DFT results

Calculations on the reaction N-H* + AlEt3 → N-AlEt2* + C2H6 (first ligand exchange) on β-Si3N4(0001) with mixed NH2 (6.0 per nm²) and NH (6.0 per nm²) termination (surface supercell of 1.50 nm²) with transition-state theory on ωB97M-V//r2SCAN+rVV10 with a CCSD(T) cluster correction (remark: r2SCAN+rVV10 missed its lab check on barriers) yield a log10 of the rate constant in s⁻¹ from the adsorbed state at 100 °C of -4.4, a log10 of the rate constant in s⁻¹ from the adsorbed state at 200 °C of -0.8, a log10 of the rate constant in s⁻¹ from the adsorbed state at 300 °C of 1.6 and a log10 of the rate constant in s⁻¹ from the adsorbed state at 400 °C of 3.2.

With ωB97X-D3(BJ), we obtain for gaseous InMe(OH)⁺ (singlet, cation of: hydroxo(methyl)indium) a R_In–C of 2.073 Å, a R_In–O of 1.893 Å and a θ(C–In–O) of 174 deg.

With HSE06 on r2SCAN+rVV10 geometries, we obtain for polar orthorhombic (Pca21) ZrO2 with Gd on 6.25% of the cation sites and compensating vacancies on 1.56% of the O sites ((111) film at 0% biaxial strain, one quasi-random Zr30Gd2O63 cell, uniform polarization reversal through the tetragonal structure) (remark: not checked against measurements) a polarisation switching barrier of 27.6 meV per formula unit.

Calculations on H migration by the interstitial mechanism in RuO2 (space group P42/mnm) (no tunneling, in the fastest direction, along [001], under 1 bar of H2, as if the solution stayed dilute and no compound formed) with r2SCAN+rVV10 + harmonic transition-state theory on rescaled r2SCAN geometries and vibrations (remark: not checked against measurements; run without spin, though r2SCAN would give the crystal moments; beyond the dilute limit, so only a formal value) yield a log₁₀ of the permeability Φ (atoms m⁻¹ s⁻¹) at 100 °C of 10.9.

Calculations on a Zn atom (bonded to 4 O at 1.89 to 2.08 Å) in amorphous Ga-Zn oxide (Ga:Zn = 1:5) (defect-free, quenched sample 1) with HSE06 on r2SCAN geometries (remark: such values missed their lab check; a learned potential made the glass) yield a QCC C_Q for Zn-67 of -34.8 MHz.

Calculations on the substitutional-interstitial Ta-H pair (Ta on the Cu site) in copper (space group No. 225) (separated by 1.98 Å, 4 host atoms adjacent to both, 5 Cu around H, 108-site supercell) with PBEsol on rescaled r2SCAN geometries (remark: not checked against measurements) yield a binding energy Eb (positive values indicate an attractive interaction) of 0.030 eV.

Calculations on monoclinic (P21/c) ZrO2 with La on 6.25% of the cation sites and Ta on 6.25% of the cation sites (stress-free, one quasi-random Zr28La2Ta2O64 cell) with HSE06 (remark: not checked against measurements) yield a shortest axis of the pseudocubic unit cell of 5.182 Å, an intermediate-length cell edge in the pseudocubic setting of 5.216 Å and a longest pseudocubic lattice parameter of 5.362 Å.

With ωB97M-V/SMD//B3LYP-D4, we obtain for the reaction of Si(OH)F2-OH with H3PO4 in water that breaks the Si-O bond (3 extra explicit H2O, [etchant] = 1 M, associative pathway) (remark: this method missed its lab check) an electronic energy of the reactant complex relative to the isolated reactants of -53.1 kJ mol⁻¹, a ΔE‡_el (separated reactants → TS1, Si-O bond formation) of -37.3 kJ mol⁻¹, an Eel(INT1, adduct) − Eel(separated reactants) of -52.1 kJ mol⁻¹, an electronic energy of the hydrogen-transfer transition state (TS2) referenced to the infinitely separated reactants of -31.2 kJ mol⁻¹, a ΔE_elec of INT2 (adduct) vs. separated reactants of -44.8 kJ mol⁻¹ and an electronic energy of INT3 (adduct) relative to the separated reactants of -44.6 kJ mol⁻¹.

With r2SCAN+rVV10, we obtain for a single Hf atom on free-standing graphene with a mono-H-terminated divacancy (4 rim atoms, one H each) (where the adatom comes to rest) (remark: this method missed its lab check) a magnitude of z relative to the sheet midplane of 0.99 Å.

Calculations on CH2C(CH2)O(a) → CH2C(CH)O(a) + H(a) on the Pt(111) facet with harmonic transition-state theory on optB88-vdW//rev-vdW-DF2 (remark: the same calculation in rev-vdW-DF2 missed its lab check on barriers) yield a log10 of the forward rate constant in s⁻¹ at 200 °C of 3.6, a log10 of the forward rate constant in s⁻¹ at 300 °C of 5.4, a log10 of the forward rate constant in s⁻¹ at 400 °C of 6.6 and a log10 of the backward rate constant in site⁻¹ s⁻¹ at 300 °C and unit coverages of 7.0.

With harmonic transition-state theory on rev-vdW-DF2, we obtain for the reaction Ru(dmbd)(CO)* → Ru(dmbd)* + CO* on Ru(10-15) (dmbd: 2,3-dimethylbutadiene) (remark: this method missed its lab check on barriers) a log10 of the forward rate constant in s⁻¹ at 200 °C of 10.6, a log10 of the forward rate constant in s⁻¹ at 300 °C of 11.1, a log10 of the forward rate constant in s⁻¹ at 400 °C of 11.5 and a log10 of the backward rate constant in site⁻¹ s⁻¹ at 300 °C and unit coverages of 9.9.

With LDA + Kubo-Greenwood on PBEsol geometries, we obtain for randomly placed V atoms on Si sites in VSi2 (space group P6222) (5.8 per 100 lattice sites, or 9% of the Si sites, atoms at rest, averaged over directions) (remark: not checked against measurements; the host has few or slow carriers, so it may be off severalfold) a ρ_res of 169 μΩ·cm and a concentration-normalised residual resistivity of the defects of 29 μΩ cm per % of sites.

Calculations on the Ta vacancy on Si-terminated C40 TaSi2(10-12) (ideal cut, lowest-energy termination) with PBEsol (remark: the same calculation in r2SCAN missed its lab check on pure metals' adatoms; a lower path may exist; uses lower magnetic states in which it wasn't relaxed; this ideal face wouldn't be stable in equilibrium) yield an activation energy for migration along [010] of 3.83 eV and a diffusion activation energy Q = E_f + Em along [010], stoichiometric crystal at 300 °C of 5.12 eV.

Calculations on a t-ZrO2 (101) slab in vacuum (P42/nmc, 6 cation layers) (indexed on a 3.6 × 3.6 × 5.2 Å cell, bare, doped with 1 Ge for Zr per 45 Å² cell, dopants in the second cation layer) with PBEsol on r2SCAN+rVV10 geometries (remark: not checked against measurements) yield a solution energy (rutile GeO2 consumed, monoclinic ZrO2 formed) of 0.113 eV per Ge and a change in vacuum-level offset upon doping (face nearer the dopants minus far face) of -0.20 eV.

Calculations on silicon impurity at the CSL Σ3 (111)[1-10] symmetric tilt boundary in face-centred cubic iridium (in the boundary plane on an Ir site, 1 solute per 0.77 nm²) with r2SCAN (remark: this method missed its lab check) yield an impurity segregation energy with respect to the substitutional position in bulk Ir (negative = attractive) of -0.12 eV.

With ωB97M-V/SMD//B3LYP-D4, we obtain for the reaction in which H2O2 oxidises the Ge–Ge bond of the germanium model fragment GeF3-GeH3 in an aqueous medium (reactants plus 3 explicit H2O, etchant conc. 1 M, multistep oxidative route) (remark: this method missed its lab check) a ΔG(separated reactants → reactant complex) at 25 °C of 23.1 kJ mol⁻¹, a free energy of the first transition state (Ge–O bond formation, Ge–Ge bond breaking and hydrogen transfer) with respect to the isolated reactants at 25 °C of 38.7 kJ mol⁻¹, a Gibbs energy of the first intermediate relative to the separated reactants (with the bond broken and nothing in its place, 25 °C) of 16.2 kJ/mol, a ΔG(separated reactants → intermediate 2) at 25 °C (bond cleavage with no replacement) of 18.8 kJ mol⁻¹, a Gibbs energy of the third intermediate relative to the separated reactants (with the bond broken and nothing in its place, 25 °C) of 15.5 kJ/mol and a Gibbs energy of the fourth transition state relative to the separated reactants (Ge-O forms, O-O breaks and H transfer, 25 °C) of 88.1 kJ/mol.

Calculations on Bi-substituted 4H-SiC (P63mc, 6.25% of C atoms replaced, dopant density 3.0×10²¹ cm⁻³) (periodic neutral impurity centers of 3m symmetry, hexagonal site with a first shell of 4 Si, pristine r2SCAN lattice vectors, non-SOC calculation) with TASK on r2SCAN geometries (remark: not checked against measurements; another form is close in energy, and other methods may prefer it; the valence band edge is ill-defined) yield a computed mean energy of the lowest majority-spin impurity band in the gap (above the valence band edge) of 0.33 eV, a computed bottom of the lowest majority-spin impurity band in the gap (above the valence band edge) of -0.04 eV, a computed top of the lowest majority-spin impurity band in the gap (above the valence band edge) of 0.86 eV, an occupation of the lowest majority-spin impurity-derived band between the VBM and CBM of 100 %, a share on Bi of the lowest majority-spin impurity band in the gap of 31 % and a share on Bi's neighbors of the lowest majority-spin impurity band in the gap of 17 %.

With r2SCAN-D4//ωB97X-D3(BJ), we obtain for the gas-phase dissociative electron attachment e⁻ + ZnH(tBu) → Zn(tBu)⁻ + H (remark: not checked against measurements) a 0 K thermochemical limit for the reaction of 2.29 eV.

Calculations on an extra Mo atom in organosilicate glass (SiCOH) with one methyl group to three Si (total charge +1, sample mean over the set of cells) with HSE06 on r2SCAN geometries (remark: not checked against measurements; the glass is a bond-switching model) yield a ΔE‡ for 10 Å migration from the lowest-energy site of 0.71 eV.

Calculations on one Ti atom on free-standing graphene with a divacancy whose 4 rim atoms are replaced by N (where it lands) with r2SCAN+rVV10 (remark: this method missed its lab check) yield a magnitude of z relative to the sheet midplane of 0.63 Å.

With r2SCAN, we obtain for a Ga atom (bonded to 5 O at 1.85 to 2.09 Å) in amorphous Ga-Zn mixed oxide with a molar Ga-to-Zn ratio of 5:1 (sample 2, generated by quenching, no defect introduced) (remark: such values missed their lab check; a learned potential made the glass) a ⁷¹Ga quadrupole coupling C_Q (eQV_zz/h) of -23.5 MHz and a quadrupolar asymmetry parameter ηQ of 0.18.

Calculations on a C atom (bonded to O and 2 C; C-O 1.32 Å, C-C 1.37 to 1.51 Å) of gaseous 2,2,6,6-tetramethyl-3,5-heptanedione (enol) (Hthd) (isolated-molecule calculation) with r2SCAN ΔSCF on r2SCAN+rVV10 geometries yield a C 1s ionization potential (IP, relative to vacuum, aligned to one experimental line) of 292.21 eV, a shift in C 1s core ionisation energy relative to carbon attached to 4 H in CH4 gas of 1.37 eV, an initial-state component of the C 1s binding energy shift with respect to C coordinated by 4 H atoms in gaseous CH4 of 2.90 eV and a final-state component ΔE_final of the C 1s shift from C bonded to 4 H in CH4 gas of -1.53 eV.

With DD-PBE0 on r2SCAN geometries, we obtain for an added Al atom in a-TeO2 (ensemble mean over amorphous models, lowest-energy site in each) (remark: not checked against measurements; a learned potential made the glass; a charge between them is left out, as it didn't stay on the guest) a (3+/+) transition level above the valence band of 2.55 eV.

With HSE06 ΔSCF on r2SCAN+rVV10 geometries, we obtain for a C atom (bonded to 2 H, C and Al; C-C 1.54 Å, C-Al 1.98 Å) of intact adsorbed AlEt3 on bare monoclinic HfO2(-111) (coverage 0.76 per nm²) (remark: its lab check passed, but had no case like this) a C 1s BE (vs. E_vac of the adsorbate-free surface, one-point calibration to experiment) of 288.15 eV.

Calculations on Σ3 [1-10] tilt ATGB in fcc Ag with (441) and (225) terminating planes with r2SCAN (remark: not checked against measurements) yield an ideal work of separation referenced to relaxed pristine surfaces of 1.90 J m⁻² and a W_sep (perfect crystal, cleaved on the boundary planes) of 2.11 J m⁻².

Calculations on a boron interstitial defect (B_i) in wurtzite gallium(III) nitride (q = +3, w/o free-carrier scattering, directional avg.) with PBEsol (partly with r2SCAN force constants) + T-matrix and Boltzmann transport (remark: the same calculation in r2SCAN missed its lab check on dopants that give free carriers; the defect's scattering is probably a little low; rough, as it's largely extrapolated to long waves; from a small supercell, whose images affect the defect strongly; rough, as an atom is too loosely held to be harmonic; the force constants are rough) yield a kL (300 K, defect conc. 1e21 cm⁻³) of 11.0 W/m-K.

Calculations on gaseous Cr(PF3)3⁻ (sextet, anion of: tris(trifluorophosphine)chromium) with r2SCAN-D4//ωB97X-D3(BJ) (remark: a ground state's spin is unsure) yield a ΔEel(S = 5/2 → S = 1/2) of -0.10 eV and a ΔE_elec (quartet − sextet) of 0.14 eV.

Calculations on Mg-segregated Cu(111)/Ru(0001) coincidence interface (1 solute per 0.72 nm², 13:12 surface unit cell match, twist angle 16.1°, Ru strain -2.7% and -2.7%) with PBEsol (remark: the same calculation in r2SCAN missed its lab check; an idealized interface, with no sites tried inside the Ru; the conductor would break within itself first) yield a Rice-Wang change in work of separation per solute atom, solute on the Ru fracture surface (negative if embrittling) of -0.47 eV.

With HSE06 on r2SCAN geometries, we obtain for an H atom (neighbours In at 1.78 Å (which has 4 O), In at 2.29 Å (5 O); nearest O at 2.52 and 2.97 Å) at an O vacancy holding one H (charge +1; as H on metal; the missing O was bonded to 2 In and 1 Ga; nearest metals In at 2.0 Å, In at 2.4 Å, Ga at 2.4 Å, Ga at 3.2 Å and Zn at 3.5 Å) in amorphous In-Ga-Zn-O (In:Ga:Zn = 3:1:2) (remark: such values missed their lab check, which had only other elements; a learned potential made the glass) a quadrupolar coupling C_Q(²H) of 0.061 MHz and a quadrupolar asymmetry parameter ηQ of 0.09.

Calculations on MoO2Cl2 adsorbed on a full inhibitor layer of butylphosphonic acid (bound by BuPO3H2 + OH* → PC4H10O3* + H2O; 5.4 per nm²), less one molecule per cell, on amorphous Al2O3 surface with an OH density of 7.2 nm⁻² (supercell area of 1.11 nm²) with transition-state theory on optB88-vdW//r2SCAN+rVV10 (remark: not checked against measurements; one patch of a glass that a learned potential made; the reference layer relaxed to a lower form; the slab has a lower form; with estimated vibrations) yield an Arrhenius activation energy for molecular desorption (400 °C) of 1.13 eV, a log10 of the first-order rate constant for molecular desorption in s⁻¹ at 250 °C of 7.5, a log10 of the first-order rate constant for molecular desorption in s⁻¹ at 400 °C of 10.0 and a log10 of the first-order rate constant for molecular desorption in s⁻¹ at 550 °C of 11.5.

Calculations on θ-copper dialuminide with optB88-vdW//rev-vdW-DF2 yield a ΔHf of -0.17 eV atom⁻¹. In the lab, it shows a formation enthalpy of -40.2 kJ/mol, or -0.139 eV/atom (θ).

With ωB97M-V//ωB97X-D3(BJ), we obtain for the gas-phase dissociative electron attachment e⁻ + As(SiMe3)Cl2 → AsCl2⁻ + SiMe3 (remark: not checked against measurements; a ground state's spin is unsure) a 0 K thermochemical limit for the reaction of 1.04 eV.